Task: estimate the one-shot HSE06 on r²SCAN+rVV10 orbitals and geometries result for a freestanding (11-20)-oriented α-Al2O3 (corundum structure, R-3c) film 10 cation layers thick (Miller indices referred to a 4.8 × 4.8 × 13.0 Å cell, clean surface) (remark: not checked against measurements; the k-mesh can miss a band edge).
Answer: ionisation energy (mean of both faces) 8.11 eV, electron affinity (mean of both faces) 3.02 eV and calculated band gap (counting any surface states) 5.09 eV

Q: What does HSE06 on r²SCAN+rVV10 geometries give for a free-standing (001) film of 4 cation layers cut from polar orthorhombic (Pca21) HfO2 (polar axis c, with 1 × (OH⁻ added on the positive face and H⁺ added on the negative face) per 26 Å² cell) (remark: not checked against measurements; sensitive to the arrangement of H; the k-mesh can miss a band edge)?
A: The ionisation energy (polarization's positive face) is 7.12 eV, the ionisation energy (polarization's negative face) is 7.13 eV, the electron affinity (polarization's positive face) is 2.13 eV, the electron affinity (polarization's negative face) is 2.14 eV and the calculated band gap (counting any surface states) is 4.99 eV.

Q: What does one-shot HSE06 on r²SCAN+rVV10 orbitals and geometries give for a free-standing (100) film of 8 cation layers cut from tetragonal (P42/nmc) Hf0.5Zr0.5O2 (indexed on a 3.6 × 3.6 × 5.2 Å cell, Hf and Zr in alternate planes, with 2 H2O taken up on each face per 37 Å² cell) (remark: not checked against measurements; sensitive to the arrangement of H; the k-mesh can miss a band edge)?
A: The ionisation energy (mean of both faces) is 6.25 eV, the electron affinity (mean of both faces) is 0.75 eV and the calculated band gap (counting any surface states) is 5.50 eV.

Q: What does one-shot HSE06 on r²SCAN+rVV10 orbitals and geometries give for a free-standing ZrO2 slab (parent phase: polar orthorhombic Pca21, orientation: (100), cation layers: 6) (polar c axis, bare surfaces) (remark: this method missed its lab check; the k-mesh can miss a band edge)?
A: The ionisation energy (from the bulk band edge, mean of both faces) is 8.53 eV.

Q: What does one-shot HSE06 on r²SCAN+rVV10 orbitals and geometries give for a (10-10)-cut slab of B4 (wurtzite, P63mc) ZnO with 6 cationic layers and vacuum on both sides (2×1 cell, with 2 × (O replaced by 2 F) on each face per 34 Å² cell) (remark: not checked against measurements; the k-mesh can miss a band edge)?
A: The ionisation energy (mean of both faces) is 8.95 eV, the electron affinity (mean of both faces) is 6.14 eV and the calculated band gap (counting any surface states) is 2.82 eV.

Q: What does one-shot HSE06 on r²SCAN+rVV10 orbitals and geometries give for a free-standing (001) film of 5 cation layers cut from rutile (P42/mnm) TiO2 (bare) (remark: not checked against measurements; the k-mesh can miss a band edge)?
A: The ionisation energy (mean of both faces) is 6.84 eV.

Task: estimate the r²SCAN+rVV10 result for a free-standing Hf0.5Zr0.5O2 slab (parent phase: polar orthorhombic Pca21, orientation: (001), cation layers: 6) (polar axis c, Hf and Zr in alternate planes, 1×2 cell, with 2 × (OH⁻ added on the positive face and H⁺ added on the negative face), doped with 2 Gd for Hf and 1 O vacancy per 53 Å² cell, dopants in the outermost cation layer at the polarization's negative face) (remark: not checked against measurements; sensitive to the arrangement of H; the k-mesh can miss a band edge; 4f levels left out).
Answer: ionisation energy (polarization's positive face) 6.74 eV, ionisation energy (polarization's negative face) 6.21 eV, electron affinity (polarization's positive face) 2.64 eV, electron affinity (polarization's negative face) 2.11 eV and calculated band gap (counting any surface states) 4.10 eV

Task: estimate the r²SCAN+rVV10 result for a freestanding (001)-oriented rutile SnO2 (P42/mnm) film 7 cation layers thick (nothing adsorbed on either face) (remark: not checked against measurements; the k-mesh can miss a band edge).
Answer: ionisation energy (mean of both faces) 6.67 eV, electron affinity (mean of both faces) 5.53 eV and calculated band gap (counting any surface states) 1.15 eV

Task: estimate the r²SCAN+rVV10 result for a free-standing (01-11) film of 6 cation layers cut from hexagonal (P-3m1) La2O3 (indexed on a 3.9 × 3.9 × 6.1 Å cell, 2×1 cell, with 3 H2O taken up on each face per 55 Å² cell) (remark: not checked against measurements; sensitive to the arrangement of H; the k-mesh can miss a band edge).
Answer: ionisation energy (mean of both faces) 5.47 eV, electron affinity (mean of both faces) 1.23 eV and calculated band gap (counting any surface states) 4.24 eV